Computed values

[r²SCAN+D3(BJ)] trigonal In₁₅Ga₉Te₁₂AsSe₁₁ [P31m] (remark: doubtful: the moment doesn't fit the electron count, so bands are partly filled on this k-mesh): maximum atom-resolved spin moment = 0.125 μ_B
[HLE16] rhombohedral Zn₂PbMnO₆ [R3]: maximum atom-resolved spin moment = 3.466 μ_B